DFT results

1. monoclinic ordered In0.75Ga0.25P0.25As0.75 [Cm], under biaxial strain of +2% in the (001) plane: HSEsol theoretical bandgap 0.29 eV
2. cubic Rb3RhH6 [Fm-3m], at 1.5 GPa: HSE06 theoretical bandgap 4.72 eV
3. CuZnAs [P63mc]: HSE06 (remark: doubtful) theoretical bandgap 0.30 eV
4. triclinic C7H9NO2S [P1], under biaxial strain of +1.5% in the (100) plane: r2SCAN+D3(BJ) theoretical bandgap 4.36 eV
5. rhombohedral Sb3Te4 [R-3m], at 4.5 GPa: HSE06+D3(BJ) theoretical bandgap 0.00 eV
6. C14H12N2O4 [P-1]: TASK theoretical bandgap 3.51 eV
7. rhombohedral Ag2TeI6 [R-3]: HSE12s theoretical bandgap 2.32 eV
8. rhombohedral KNbO3 [R3m], under biaxial strain of -1% in the (10-10) plane: r²SCAN theoretical bandgap 2.33 eV
9. monoclinic ordered Sn0.5Ge0.5O [Pc], (010) plane strained biaxially by +1%, remaining dimensions unchanged: HSE06 theoretical bandgap 2.42 eV
10. monoclinic Ca2RhZnO6 [C2/m]: HSE06 theoretical bandgap 0.83 eV
11. delta-MoC: GW (G0W0 from PBE) theoretical bandgap 0.00 eV [observed: band gap = 0 eV (NaCl type, a metal, no gap)]
12. AuIn [Pnma], +3.6% uniaxial strain along [100], other dimensions held: r2SCAN+SOC theoretical bandgap 0.00 eV [observed: unstrained AuIn (phase not stated): band gap = 0 eV (a metal, no gap)]
13. CF4 [Cmc21], at 2 GPa: HSE06+D3 theoretical bandgap 12.20 eV
14. cubic ordered HgS0.25Te0.75 [P-43m], under biaxial strain of -1.5% in the (001) plane: HSE06 theoretical bandgap 0.00 eV
15. monoclinic ordered Ge1.25Si1.75C [Pm], +2% [001] uniaxial strain: PBEsol theoretical bandgap 0.00 eV
16. Fe3Al5 [P4/mmm]: rMS-RPBEl theoretical bandgap 0.00 eV
17. orthorhombic C26H18N4Ni [Cmc2_1], at 1.5 GPa: rVV10 (remark: doubtful: the cell isn't fully relaxed) theoretical bandgap 1.23 eV
18. Lu3PBi2 [P-3m1], on the lattice of Y3PBi2: HSE06 theoretical bandgap 0.00 eV
19. Pb3SnS2Se2 [Pmm2], +0.5% uniaxial strain along [100]: vdW-DF-C09 (remark: doubtful: the gap is so narrow that the bands may be crossed or inverted) theoretical bandgap 0.06 eV
20. rhombohedral TaV2MoO6 [R3], under biaxial strain of -0.8% in the (0001) plane: r²SCAN (remark: doubtful) theoretical bandgap 0.00 eV
21. tetragonal Ti3Pt4Bi4 [I-42m]: evGW0@r2SCAN theoretical bandgap 0.64 eV
22. tetragonal Y3ZrRh4 [P4/mmm], (001) plane strained biaxially by +2%, remaining dimensions unchanged: PBEsol theoretical bandgap 0.00 eV
23. YPt2Ni [P4/mmm]: BEEF-vdW theoretical bandgap 0.00 eV
24. monoclinic AgHg2InSe2S2 [Cm]: HSE06 theoretical bandgap 0.67 eV